crystal & symmetry & case & theory & result \\
\hline
CaScBi & I4/mmm & - & r2SCAN+rVV10 & states at Fermi level with spin-orbit coupling 0.46 per eV per atom \\
V3Rh7 intermetallic & C2/m & - & DFT-r2SCAN & absorption of a small sphere in water (400 to 700 nm) 6.0 μm²/μm³; absorption of a small sphere in water (700 to 1350 nm) 2.1 μm²/μm³ \\
potassium protactinium neptunium nitride (K2PaNpN4) & P2/m & - & r2SCAN shifted to the HSE06 gap & calculated onset above band gap 0.39 eV; onset of direct absorption at 10 per μm 2.48 eV; direct absorption at 589 nm 0.00 per μm; efficiency of an ideal solar cell 0.5 μm thick by direct absorption 10.7 % \\
CdC12N2H10Br2 & P-1 & - & r2SCAN+rVV10 & shear modulus 9.2 GPa; Young's modulus 24.1 GPa; Poisson ratio 0.31; density 2.47 g/cm³; hydrostatic bulk modulus 15.9 GPa; universal anisotropy index 9.0 \\
Bi & I4/mmm & - & r2SCAN+rVV10 & electrons per atom (filled shells, Bi 6s) 1.9; band centre from the Fermi level (filled shells, Bi 6s) -10.64 eV; electrons per atom (filled shells, Bi 6p) 3.1; band centre from the Fermi level (filled shells, Bi 6p) -2.41 eV \\
U4PdGa12 intermetallic & Im-3m & - & DFT-r2SCAN & sizes of spin moments (with spin-orbit coupling, U) 2.17 μB \\
La3Tl intermetallic & Pm-3m & - & DFT-r2SCAN & site moments (La) 0.23 μB; site moments (Tl) -0.03 μB \\
Pd4Au3Ga2 intermetallic & C2/m & - & DFT-r2SCAN & plasma frequency 5.87 eV; rms Fermi velocity 8.65 ×10⁵ m/s; resistivity times mean free path 12.9 ×10⁻¹⁶ Ω m²; lowest plasma frequency 4.02 eV; highest plasma frequency 7.06 eV; resistivity times mean free path along best axis 9.17 ×10⁻¹⁶ Ω m² \\
SrIn2Ga2 intermetallic & I4/mmm & - & DFT-r2SCAN & mean Bader basin volume (Sr) 21.0 Å³; mean Bader basin volume (In) 26.8 Å³; mean Bader basin volume (Ga) 24.4 Å³ \\
potassium lithium cobalt chloride (K2LiCoCl6) & P-3m1 & - & r2SCAN+U+rVV10 & energy above hull 38 meV/atom; density 2.60 g/cm³ \\
Al(NH3)2Br3 & C2/m & - & r2SCAN+rVV10 & quadrupole coupling size (N) 2.02 MHz; highest NQR line (N) 1.55 MHz \\
FrKPo4 & P4/mmm & - & r2SCAN+rVV10 & states at the Fermi level 0.32 per eV per atom \\
Ba2Ag5Zn4 intermetallic & C2/m & - & DFT-r2SCAN & mean Bader charge (Ba) 1.26 e; mean Bader charge (Ag) -0.40 e; mean Bader charge (Zn) -0.13 e \\
copper iron chloride (Cu2FeCl6) & Ima2 & - & r2SCAN+U+rVV10 & energy above hull 89 meV/atom; density 3.05 g/cm³ \\
copper cadmium fluoride (CuCd2F8) & C2/m & - & DFT-r2SCAN & volume 12.3 Å³ per atom \\
sodium thallium cadmium fluoride (Na2TlCdF8) & Pmmm & - & DFT-r2SCAN & formation energy -2.27 eV per atom \\
MgAuIn intermetallic & P-62m & - & DFT-r2SCAN & states at the Fermi level 0.30 per eV per atom \\
magnesium tantalum palladium antimonide (Mg2TaPd3Sb3) & Cc & - & r2SCAN shifted to the HSE06 gap & refractive index at long wavelengths 4.53; electronic permittivity 20.5; refractive index at 589 nm 4.35; birefringence at long wavelengths 0.059; birefringence at 589 nm 0.349; onset of direct absorption at 1 per μm 0.94 eV \\
Ag2AuZn4 intermetallic & Cmmm & - & DFT-r2SCAN & formation energy -0.06 eV per atom \\
Ca2Mn2Ni15 intermetallic & R-3m & - & DFT-r2SCAN & resistivity times mean free path along worst axis 15.6 ×10⁻¹⁶ Ω m²; spin polarisation of current 62 % \\
MnNiPdAu intermetallic & I-4m2 & - & DFT-r2SCAN & magnetic moment 0.00 μB per atom \\
La3Cu3Al8 & Immm & - & DFT-r2SCAN & shear modulus 45.8 GPa; Young's modulus 115 GPa; Poisson ratio 0.25; density 4.90 g/cm³; hydrostatic bulk modulus 75.2 GPa; universal anisotropy index 0.86 \\
In3AsSe3 & Cm & - & r2SCAN+rVV10 & electrons per atom (filled shells, In 5s) 1.0; band centre from the valence band top (filled shells, In 5s) -6.21 eV; electrons per atom (filled shells, In 5p) 1.6; electrons per atom (filled shells, As 4s) 1.5; band centre from the valence band top (filled shells, As 4s) -10.80 eV; electrons per atom (filled shells, As 4p) 3.8 \\
KLiSn & I4/mmm & - & DFT-r2SCAN & absorption of a small sphere in water (400 to 700 nm) 9.0 μm²/μm³; absorption of a small sphere in water (700 to 1350 nm) 20 μm²/μm³ \\
Ni4PdPt4 & I4/mmm & - & DFT-r2SCAN & states at Fermi level with spin-orbit coupling 0.86 per eV per atom \\
sodium technetium fluoride (Na2TcF7) & C2/c & - & DFT-r2SCAN & nearest neighbours (Tc–F) 1.92 Å; nearest neighbours (Na–F) 2.32 Å \\
K2PbAs2O7 & R32 & - & DFT-r2SCAN & hole mass (in the ab plane) 6.4 m_e; hole mass (along c) 0.89 m_e \\
potassium neptunium plutonium telluride (K3Np2PuTe6) & C2/m & - & DFT-HSE06 & calculated least direct gap 1.85 eV \\
Ni3Pt intermetallic & Cmcm & - & DFT-r2SCAN & states at Fermi level with spin-orbit coupling 1.15 per eV per atom; cohesive energy with spin-orbit coupling 4.72 eV/atom \\
HfTi5Ga6 intermetallic & Immm & - & DFT-r2SCAN & states at the Fermi level per eV per atom of its element (Hf 5d) 0.68; states at the Fermi level per eV per atom of its element (Ti 3d) 1.08; states at the Fermi level per eV per atom of its element (Ga 4s) 0.020; states at the Fermi level per eV per atom of its element (Ga 4p) 0.15 \\
CsScP2Se4S3 & C2 & - & r2SCAN+rVV10 & electrons per atom (filled shells, Cs 5p) 6.0; band centre from the valence band top (filled shells, Cs 5p) -7.49 eV; electrons per atom (filled shells, Sc 3d) 1.6; band centre from the valence band top (filled shells, Sc 3d) -2.07 eV; electrons per atom (filled shells, P 3p) 2.9; electrons per atom (filled shells, Se 4p) 4.5 \\
indium iridium telluride (InIr4Te8) & F-43m & 193Ir nuclear gamma resonance (NGR) spectrum & r2SCAN+rVV10 & isomer shift against Ir metal (Ir) -0.47 mm/s \\